Simulation summary

The (100) surface of GeSiN2O (P21) (19.2 Å film) was studied in GGA-PBEsol, where its average nearest-neighbour interatomic distance equals 1.690 Å, its height difference between the highest and lowest nuclei in the film equals 17.68 Å and its shortest interatomic distance d_min equals 1.605 Å.